Ag2CdSnTe4 (I-42m) by HSEsol => magnetic moment per atom 0.00 μ_B/atom
CuRhLa2 (P21/m, no. 11) by r2SCAN, with independent particles => 193 nm k value of the film 1.90, n (film, λ = 193 nm) 1.07
SnCu2TeSe2 (Imm2, no. 44) by DFT (r2SCAN) => bulk elastic modulus 58 GPa
Be3ZnTe4 (P-43m, no. 215) by DFT (r2SCAN) => heat of formation -0.47 eV per atom
ditungsten boride (I4/m, no. 87), spin-orbit: if heavy by Ziman's formula (on r2SCAN's electron-phonon coupling, with PBEsol's spin-orbit correction) => (1/ρ)(dρ/dT) of the phonon-limited resistivity at room temperature in r2SCAN with any SOC correction 0.387 % per K
Sb4As3 (R-3m, no. 166) by Meep, on r2SCAN+rVV10 => polarization extinction ratio (PER) of the wire grid at 193 nm 9.8 dB, transmission of the wire grid at 193 nm 28 %
CoYBC (P4/nmm, no. 129) by DFT (r2SCAN) => maximum local magnetic moment 1.32 Bohr magnetons, saturation magnetisation μ_0M_s 0.00 T, magnitude of the spin polarisation of the Fermi-level density of states 0.00 %, min(E_non-FM) − EFM -16 meV per magnetic atom
scheelite-type scandium vanadate (I41/a, no. 88) by DFT (r2SCAN) => heat of formation -3.11 eV per atom
Ruddlesden-Popper MoSr2O4 by DFT (r2SCAN) => elastic shear modulus 76 GPa, elastic modulus (E) 193 GPa
AgSmAs2 (Pnma, no. 62), (410) slab by DFT (r2SCAN) (remark: perhaps lowered by a distortion) => specific surface energy 0.86 J m⁻²
Ba4O3 (R-3m, no. 166) by r2SCAN+rVV10 => heat of formation -2.38 eV per atom
La4O4Se3 (Amm2, no. 38) by HSE06, on the structure from r2SCAN+rVV10 => ε∞ (HSE06) 6.68